Calculations on Tl2V3O7 in P31c (temperature: 300) with r2SCAN+U yield a Γ$_{4ph}$/Γ$_{total}$ of heat-carrying phonons at 300 K (r2SCAN+U, BTE) of 19.6 % and a phonon mean free path at 50% cumulative lattice thermal conductivity at 300 K (BTE, r2SCAN+U) of 1.4 nm.
Calculations on lithium nickelate in C2/m (temperature: 300) with r2SCAN+U yield a Γ$_{4ph}$/Γ$_{total}$ of heat-carrying phonons at 300 K (r2SCAN+U, BTE) of 11.0 %, a phonon mean free path at 50% cumulative lattice thermal conductivity at 300 K (BTE, r2SCAN+U) of 13.6 nm and a relative increase in r²SCAN+U κ$_{ph}$ at T = 300 K with isotope scattering switched off of 2.9 %.
Calculations on MgMn(CO$_{3}$)$_{2}$ in R$\bar{3}$ (temperature: 300) with r2SCAN+U yield a Γ$_{4ph}$/Γ$_{total}$ of heat-carrying phonons at 300 K (r2SCAN+U, BTE) of 9.4 % and a phonon mean free path at 50% cumulative lattice thermal conductivity at 300 K (BTE, r2SCAN+U) of 18.2 nm.
Calculations on WBO4 in I41/amd (temperature: 300, grain: 20) with r2SCAN+U yield a Γ$_{4ph}$/Γ$_{total}$ of heat-carrying phonons at 300 K (r2SCAN+U, BTE) of 3.0 % and a phonon mean free path at 50% cumulative lattice thermal conductivity at 300 K (BTE, r2SCAN+U) of 145.4 nm.